Calculated properties

hexagonal SnCu3(0001) surface in No. 194, 4.3-Å-thick slab; MACE-MPA-0 (machine-learned potential); surface energy per unit area: 0.78 J m⁻²
Al2PSb in P3m1, (11-20) surface, 4.1 Å film; PET-MAD-S 1.6 (machine-learned potential); surface energy per unit area: 0.52 J m⁻²
Si2N2O in Cmc21, (110) surface, 9.4 Å film; PBE; surface energy per unit area: 1.81 J m⁻²
orthorhombic Ga3As2Sb(010) surface in No. 44, 6.3-Å-thick slab; PBE; surface energy per unit area: 0.57 J m⁻²